{"compound": "bare Ru(0001)", "system": "reaction Ru(chd)(CO)3 → Ru(chd)(CO)2* + CO* (Ru(chd)(CO)3 = tricarbonyl(1,3-cyclohexadiene)ruthenium) at a full inhibitor layer of (dimethylamino)trimethylsilane (bound by SiMe3(NMe2) → SiC5H14N* + ½ H2; 1.9 per nm²), 1.57 nm² cell", "method": "r2SCAN+rVV10", "remark": "the inhibitors move aside, over an unknown barrier", "Bader charge of the reacting C atom at the transition state [e]": 0.68}
{"compound": "amorphous SiO2 film surface with an areal OH density of 4.1/nm²", "system": "reaction [C2H2O2]H* + RuO4 → [C2H2O2]ORuO2(OH)* at a full inhibitor layer of acetic acid (bound by AcOH + OH* → C2H3O2* + H2O; 3.4 per nm²), 1.45 nm² cell", "method": "rev-vdW-DF2//r2SCAN+rVV10", "remark": "not checked against measurements; one patch of a glass that a learned potential made; the slab has a lower form", "transition-state energy (relative to the separated reactants) [eV]": 0.93, "activation barrier (from the adsorbed state) [eV]": 1.37, "reaction energy (from the separated reactants to the adsorbed products) [eV]": -0.76}
{"compound": "amorphous multicomponent oxide with In, Ga and Zn cations in a mole ratio of 1:1:2", "system": "metal atom (of those within 4 Å) whose 1s level changes most at an O vacancy (charge +2)", "method": "LAK on r2SCAN geometries", "remark": "such values missed their lab check, which had only other elements; a learned potential made the glass; most sites include a lasting rearrangement of the glass", "size of the quadrupole coupling C_Q of ¹¹⁵In (mean over 6 sites where that is In) [MHz]": 285, "size of the quadrupole coupling C_Q of ¹¹⁵In (lowest of 6 sites where that is In) [MHz]": 174, "size of the quadrupole coupling C_Q of ¹¹⁵In (highest of 6 sites where that is In) [MHz]": 377, "scatter (1σ) of the size of the quadrupole coupling C_Q of ¹¹⁵In (over 6 sites where that is In) [MHz]": 76}
{"compound": "isolated system of one neutral ruthenium atom and one neutral rhenium atom", "system": "lowest electronic state found, relative to the separate atoms", "method": "scalar-relativistic ωB97M-V", "remark": "not checked against measurements; lacks spin-orbit coupling, which matters here", "interaction energy (1.1 Å apart) [eV]": 135.9, "interaction energy (1.2 Å apart) [eV]": 80.25, "interaction energy (1.3 Å apart) [eV]": 46.28, "interaction energy (1.4 Å apart) [eV]": 25.61, "interaction energy (1.5 Å apart) [eV]": 13.23, "interaction energy (1.6 Å apart) [eV]": 6.009}
{"compound": "rutile TiO2 with 5 Ge for Ti in 8 formula units", "system": "one quasi-random cell, stress-free, space group Immm, the ideal rutile cell's axes a ≤ b", "method": "DFT (PBEsol)", "remark": "the same calculation in r2SCAN+rVV10 missed its lab check; undoped rutile TiO2 comes out much too soft", "soft-mode frequency along a [cm-1]": 61, "soft-mode frequency along b [cm-1]": 61, "soft-mode frequency along c [cm-1]": 376, "soft-mode share of the ionic permittivity along a": 0.23, "soft-mode share of the ionic permittivity along b": 0.23, "soft-mode share of the ionic permittivity along c": 0.87}
{"compound": "CH3C(CH2)NCH(ads) → CH2C(CH2)NCH(ads) + H(ads) on Si-terminated CoSi2(111)", "method": "r2SCAN+rVV10//rev-vdW-DF2", "remark": "not checked against measurements", "reaction energy (each species adsorbed separately) [eV]": -0.06}
{"compound": "ethanethiol on the bare AlN(10-10) surface", "system": "coverage 1.08 per nm², intact", "method": "rev-vdW-DF2//r2SCAN+rVV10", "remark": "not checked against measurements; at best metastable, as a reacted form is lower in r2SCAN+rVV10", "adsorption energy (negative if bound) [eV]": -1.31}
{"compound": "otherwise H-covered Si(001)-2×1, with one P atom in the nearest like top site that isn't bonded to the site", "system": "reaction Cl* + H* → HCl(g) (recombinative desorption) at the two atoms of one dimer (Si-Cl and Si-H), no H on P, 2.36 nm² cell", "method": "RPBE//r2SCAN+rVV10", "remark": "r2SCAN+rVV10 missed its lab check on barriers; a bare dimer is flat rather than buckled in some state; a lower path may exist; no saddle was found", "activation barrier [eV]": 2.49, "overall barrier (largest rise from any state to a later one, desorption included) [eV]": 2.65}